Computed values

* TaVNi$_6$ (space group Pmm2), +1.2% biaxial strain in the (010) plane: PBEsol mean density of states in a window of roughly ±0.2 eV centred on E$_F$ 0.759 states/eV per atom, elastic strain energy 4.361 meV/atom, avg. in-plane stress (+ = tension) 5.144 GPa
* WC (space group P4/nmm), +1.5% biaxial strain in the (100) plane: MN15-L mean density of states in a window of roughly ±0.2 eV centred on E$_F$ 0.460 states/eV per atom, average Fermi velocity 7.483 10⁵ m/s
* Sr2PtCoSi2 (space group P-4m2), -1.6% biaxial strain in the (001) plane: OFR2 mean density of states in a window of roughly ±0.2 eV centred on E$_F$ 0.376 states/eV per atom, elastic strain energy 5.087 meV/atom, avg. in-plane stress (+ = tension) -2.169 GPa
* CrW$_2$CN$_2$ (space group I4/mmm): r2SCAN mean density of states in a window of roughly ±0.2 eV centred on E$_F$ 0.608 states/eV per atom